We ran HSE03 on YInGaN<sub>3</sub> (space group C2/m, #12) and found that its theoretical band gap is 1.5 eV.
We ran DFT (r2SCAN) on WMo<sub>5</sub> (space group P4/mmm, #123) (-1.6% uniaxial deformation along [001]) and found that its theoretical band gap is 0.0 eV.